{"compound": "Be-Ge codoped zincblende AlN with 12.5% and 12.5% of the cations replaced, respectively", "system": "relaxed lattice parameters and positions (zero stress), one Al₃₆Be₆Ge₆N₄₈ SQS, no configurational averaging", "method": "r2SCAN+rVV10", "effective coordination number of Al": 4.0, "mean bond length of Al [Å]": 1.882, "effective coordination number of Ge": 4.0, "mean bond length of Ge [Å]": 1.868, "effective coordination number of Be": 3.9, "mean bond length of Be [Å]": 1.813}
{"compound": "perovskite CaTiO3 with 2 Nd for Ca and 2 Al for Ti in 8 formula units", "system": "one quasi-random cell, stress-free, space group Pm", "method": "r2SCAN+rVV10", "remark": "not checked against measurements; 4f levels left out", "share of O in the valence band edge": 0.95, "share of Ti in the conduction band edge": 0.95}
{"compound": "RuCl4 adsorbed on Al-terminated RuAl(100) precovered with 6.5 CH3 per nm²", "system": "1.07 nm² cell", "method": "rev-vdW-DF2", "remark": "this method missed its lab check on clean surfaces; the layer rearranges into a higher form than its reference, and a lower one may exist", "adsorption energy (negative if bound) [eV]": -2.72, "change in adsorption energy from the clean surface (positive if weaker) [eV]": 4.12}
{"compound": "(110) NiF₂ surface", "system": "reaction NiI* + F* + SiI4(g) → NiI2* + SiFI3(g) at a top Ni atom (originally bonded to 5 F), 1.20 nm^2 surface supercell", "method": "HSE06-D3(BJ)//r2SCAN+rVV10", "remark": "not checked against measurements", "reaction energy of the ligand's uptake [eV]": 0.32}
{"compound": "Ga-vacancy defect near the interface of a pseudomorphically strained Al₀.₂₅Ga₀.₇₅N epilayer on GaN(0001)", "system": "4.2 Å into the Al0.25Ga0.75N from interface 1, the Ga face, (0001), of GaN against Al0.25Ga0.75N, at a site bonded to 4 N, Fermi level at the VBM of GaN, against α-Ga", "method": "hybrid DFT (HSE06)", "remark": "one site in one model; the defect moves or rebonds away from this site; a hybrid's energy for a metal is a doubtful reference; not checked against measurements", "formation energy (charge +2) [eV]": 6.48}
{"compound": "BiSbTe3", "space_group": "P2/m", "system": "interstitial W, an ordered alloy", "method": "r2SCAN+rVV10", "distance from the W atom to its nearest neighbour, Te (charge +3) [Å]": 2.78, "distance from the W atom to its nearest neighbour, Sb (charge +2) [Å]": 2.75, "distance from the W atom to its nearest neighbour, Te (charge 0) [Å]": 2.44}
{"compound": "single Tl impurity in porous organosilicate glass (SiCOH) with methyl groups numbering two-thirds of the Si atoms", "system": "defect charge +2, E_F at mid-gap, mean over cells (lowest-energy site in each)", "method": "DFT (r2SCAN)", "remark": "not checked against measurements; the glass is a bond-switching model", "solution energy (against bulk Tl) [eV]": 4.66, "solution energy (against a free Tl atom) [eV]": 2.58}
{"compound": "amorphous indium-zinc oxide (2:1 In:Zn)", "system": "In atom (with a share of the trapped electrons; neighbours O at 2.10, 2.15 and 2.28 Å; H at 1.95 Å; nearest metal In at 2.89 Å; 1.83 Å from the defect) at an O vacancy with one H 3.3 Å away (charge -1; as H on metal; the missing O was bonded to 3 In and 1 Zn; the metals nearest to the vacant site are In at 1.8 Å, In at 1.9 Å, In at 2.0 Å, In at 3.4 Å and In at 3.5 Å)", "method": "HSE06 on r2SCAN geometries", "remark": "such values missed their lab check, which had only other elements; a learned potential made the glass; metals trap two of the electrons, and in HSE06 such forms are almost never as stable as charge +1", "quadrupole coupling C_Q of ¹¹⁵In [MHz]": -163, "field-gradient asymmetry η": 0.83}